Simulation summary

Compound; Space group; Method; Remark; Highest-frequency Γ mode without LO–TO splitting [cm^-1]
In2GaPSb2; I-4m2; PET-OMAD-S (machine-learned potential); without LO-TO splitting; 284